Relaxed structures from a DFT study of these cases:
- solid C8H24B2N2 (SMILES CC(C)(C)[NH+]1[BH2-][NH+](C(C)(C)C)[BH2-]1); molecular crystal
- gaseous C8H24B2N2 (SMILES CC(C)(C)[NH+]1[BH2-][NH+](C(C)(C)C)[BH2-]1)

They can include metastable forms, forms that only their symmetry keeps from distorting, and reference structures, such as a clean host or a free molecule. Many lattices were held, and may come from another functional.

The crystal (C8H24B2N2), relaxed in rev-vdW-DF2 with the lattice free:
{"group": "Pbca", "cell": {"a": 7.265, "b": 16.92, "c": 9.214}, "sites": [["B", "8c", 0.1075, 0.0308, 0.0637], ["C", "8c", 0.0961, 0.1071, 0.5022], ["C", "8c", 0.1191, 0.6526, 0.6306], ["C", "8c", 0.1542, 0.6772, 0.3645], ["C", "8c", 0.1959, 0.6197, 0.4886], ["H", "8c", 0.0049, 0.6878, 0.3548], ["H", "8c", 0.0265, 0.1633, 0.5277], ["H", "8c", 0.032, 0.1576, 0.8725], ["H", "8c", 0.0376, 0.0843, 0.4001], ["H", "8c", 0.0644, 0.0647, 0.5894], ["H", "8c", 0.1524, 0.0108, 0.1858], ["H", "8c", 0.1579, 0.616, 0.7244], ["H", "8c", 0.1753, 0.5239, 0.3559], ["H", "8c", 0.1762, 0.7121, 0.6472], ["H", "8c", 0.1929, 0.0877, 0.0204], ["H", "8c", 0.2048, 0.6539, 0.26], ["H", "8c", 0.2223, 0.7343, 0.385], ["N", "8c", 0.111, 0.541, 0.4502]]}

A free molecule (2 B, 8 C, 24 H and 2 N atoms), relaxed in rev-vdW-DF2:
36
pbc="F F F"
H -0.556 0.917 1.746
H 0.417 1.98 0.326
H 0.556 -0.917 -1.746
H -0.417 -1.98 -0.326
H -2.858 2.799 -1.873
H -1.865 2.853 -0.39
H -3.274 1.76 -0.487
H -2.757 0.691 -3.381
H -3.174 -0.312 -1.969
H -1.696 -0.665 -2.907
H -0.797 2.289 -3.253
H 0.282 0.937 -2.828
H 0.213 2.389 -1.789
H 2.858 -2.799 1.873
H 1.865 -2.853 0.39
H 3.274 -1.76 0.487
H 2.757 -0.691 3.381
H 3.174 0.312 1.969
H 1.696 0.665 2.907
H 0.797 -2.289 3.253
H -0.282 -0.937 2.828
H -0.213 -2.389 1.789
H -1.864 -0.09 0.001
H 1.864 0.09 -0.001
B -0.043 0.906 0.648
B 0.043 -0.906 -0.648
C -2.435 2.191 -1.059
C -2.337 0.143 -2.524
C -0.381 1.709 -2.415
C 2.435 -2.191 1.059
C 2.337 -0.143 2.524
C 0.381 -1.709 2.415
C -1.533 1.088 -1.623
C 1.533 -1.088 1.623
N -1.026 0.279 -0.458
N 1.026 -0.279 0.458

A free molecule (2 B, 8 C, 24 H and 2 N atoms), relaxed in rev-vdW-DF2:
36
pbc="F F F"
H -0.424 1.086 1.668
H 0.571 2.07 0.201
H 1.126 -0.191 -1.83
H 0.282 -1.794 -0.919
H -3.243 2.398 -1.585
H -2.168 2.579 -0.17
H -3.284 1.19 -0.277
H -2.825 -0.682 -1.958
H -1.391 -0.59 -3.017
H -2.777 0.502 -3.289
H 0.156 1.431 -2.907
H -0.164 2.735 -1.735
H -1.247 2.507 -3.132
H 3.444 -1.665 0.866
H 2.704 -2.86 1.959
H 2.107 -2.696 0.284
H 2.989 0.191 2.533
H 1.329 0.473 3.13
H 2.24 -0.97 3.656
H -0.576 -1.032 2.357
H -0.254 -2.346 1.177
H 0.351 -2.469 2.846
H -1.46 -0.301 -0.064
H 2.167 0.284 0.276
B 0.125 1.014 0.588
B 0.522 -0.606 -0.866
C -2.621 1.851 -0.86
C -2.169 0.006 -2.517
C -0.634 1.984 -2.382
C 2.492 -2.142 1.152
C 2.04 -0.301 2.806
C 0.164 -1.771 2.017
C -1.537 1.043 -1.582
C 1.478 -1.093 1.621
N -0.765 0.292 -0.534
N 1.254 -0.128 0.485
